DFT results

| compound | space group | case | theory | remark | E$_{f}$ [eV per atom] |
|---|---|---|---|---|---|
| C14H12F4I2N2 | P21/c | - | PET-MAD-S 1.6+D3(BJ) (machine-learned potential) | - | -0.29 |
| K$_{2}$MoOCl$_{5}$ (potassium oxopentachloromolybdate(V)) | I4mm, no. 107 | - | HSE | - | -1.66 |
| Hf4VMoN4 | Cm | - | MACE-MPA-0 (machine-learned potential) | - | -1.32 |
| Cd$_{3}$Pb$_{3}$SSe$_{5}$ | P3m1, no. 156 | - | PET-OMat-S (machine-learned potential) | - | -0.51 |
| Ru$_{4}$ZrLu$_{3}$ | C2/m, no. 12 | - | HSE | doubtful: it includes the strain energy of another functional's geometry | -0.65 |
| Ir$_{2}$Co$_{3}$Si$_{5}$ | P4/mmm, no. 123 | - | DFT-LDA | doubtful: it includes the strain energy of another functional's geometry | -0.47 |
| BaSrAu2S2F2 | P4mm | - | DFT-LDA | - | -2.07 |
| Al6NPAs4 | Pm | - | MACE-MPA-0 (machine-learned potential) | - | -0.53 |
| SnW$_{3}$Se$_{8}$ | P$\bar{6}$m2, no. 187 | - | r2SCAN+D3(BJ) | - | -0.41 |
| Ca2Ni2Cu | Immm | - | r²SCAN | - | -0.10 |
| SnCu$_{2}$P$_{2}$ | I$\bar{4}$2d, no. 122 | - | mBEEF | doubtful: it includes the strain energy of another functional's geometry | 0.08 |
| V5Pt3 | P-4m2 | - | RPA@r2SCAN | - | -0.47 |
| hexagonal dirubidium uranium hexafluoride (Rb₂UF₆) | P6̄2m | - | GGA-PBEsol | - | -3.25 |
| Sb4Se3 | R-3m | - | DFT-LDA | doubtful: it includes the strain energy of another functional's geometry | -0.18 |
| Nb$_{5}$Ge | P$\bar{6}$2m, no. 189 | - | OFR2 | doubtful: it includes the strain energy of another functional's geometry | 0.07 |
| GaInMg$_{5}$Ca | C2/c, no. 15 | - | HSE | - | -0.18 |
| MoTi$_{3}$Ge$_{2}$ | P$\bar{3}$m1, no. 164 | - | PET-OMat-S (machine-learned potential) | - | -0.48 |
| Co$_{3}$Ti$_{2}$Ge | P6$_{3}$/mmc, no. 194 | - | GGA-PBEsol | - | -0.53 |
| monoclinic gold zinc iodide AuZnI₃ | C2/m | - | r2SCAN+rVV10 | doubtful: the cell's symmetry or starting geometry may have kept it from a lower structure | -0.45 |
| SiTe (silicon monotelluride) | Cmc2$_{1}$, no. 36 | initialized in the P21 phase | RPA@r2SCAN | - | -0.04 |
| InAg$_{2}$Au$_{2}$ | C2/c, no. 15 | - | optB86b-vdW | doubtful: it includes the strain energy of another functional's geometry | -0.11 |
| GaIn$_{2}$LiI$_{4}$ | P2/m, no. 10 | - | GGA-PBEsol | - | -0.71 |
| NaK3ZrSe2S2 | Cmm2 | - | DFT-LDA | - | -1.18 |
| SnNiY$_{2}$O$_{6}$ | P4/mmm, no. 123 | - | GGA-PBEsol | - | -2.14 |